Computed values

PBEsol on HSE06 geometries predicts that zirconium-site indium (InZr) in m-ZrO2 (charge 0, spin 1/2, about C1 symmetry, nucleus: Zr with 7 O at 2.06 to 2.28 Å, 2.13 Å from the atom with the most spin) (remark: a lower, rearranged state exists) has a ⁹¹Zr nuclear quadrupole coupling constant (NQCC) of -20.8 MHz and a Voronoi spin population of the atom of -0.007 electrons.